At the an independent-particle absorption spectrum (r2SCAN+rVV10, shifted to HSE06's gap) level, CsKAsP2 (Fmmm) shows a photovoltaic efficiency limit for an absorber thickness of 50 nm of 14.0 %, a birefringence at 589 nm of 2.031, a refractive index at 589 nm of 2.76 and a calculated optical absorption edge minus bandgap of 0.30 eV.